| formula | symmetry | method | mean atomic volume [Å³ per atom] |
|---|---|---|---|
| TlO4F | F-43m | DFT-PBE | 17 |
| AlGaN2 | R-3m | MACE-MPA-0 (machine-learned potential) | 9 |